transition-state theory on optB88-vdW//r2SCAN+rVV10 (no better than guessing on published processes) predicts that the initial uptake of (cyclopentadienyl)tris(dimethylamido)hafnium after the inhibitor acetylacetone (enol) (100 Pa; a layer with a one-molecule gap in each cell wherever it stays) on bare Cu(111) as against amorphous SiO₂ with 4.1 × 10¹⁴ OH/cm² (at 10 Pa precursor) (remark: r2SCAN+rVV10 missed its lab check on sticking probabilities; first steps on ideal surfaces, not a film's selectivity; one patch of a glass that a learned potential made; the slab has a lower form; this approach missed its lab check on selectivity; uptake on Cu(111) is rough) has a log10 of the uptake selectivity for Cu(111) over SiO₂ (ratio of rates) at 150 °C of -0.1, a log10 of the uptake selectivity for Cu(111) over SiO₂ (ratio of rates) at 250 °C of -0.8 and a log10 of the uptake selectivity for Cu(111) over SiO₂ (ratio of rates) at 350 °C of -1.6.